Calculated properties

| formula | case | method | remark | onset of the O K-edge absorption (where the cross-section reaches 0.25 Mb) [eV] | centroid of the O K-edge absorption (over 528 to 548 eV) [eV] | peak energy of the O K-edge absorption (1st of 3 peaks) [eV] | peak energy of the O K-edge absorption (2nd of 3 peaks) [eV] | peak energy of the O K-edge absorption (3rd of 3 peaks) [eV] |
|---|---|---|---|---|---|---|---|---|
| InGaZnO4 (amorphous) | O atom (neighbours Ga at 1.83 Å (which has 4 O), Zn at 1.98 Å (4 O), Zn at 2.10 Å (4 O), In at 2.23 Å (6 O)), undefected host, quenched structure no. 8, broadening width 1 eV, energies corrected to reproduce the experimental peak in ZnO | LAK with a full core hole on r2SCAN geometries | such values missed their lab check; a learned potential made the glass | 532.10 | 538.71 | 533.9 | 537.8 | 543.7 |